* cubic Ta3Al2C (P4_132, #213), point defect Tl(Al), 1/16 substitution: DFT (LDA) (remark: doubtful: it includes the strain energy of another functional's geometry) ΔE_sub 1.79 eV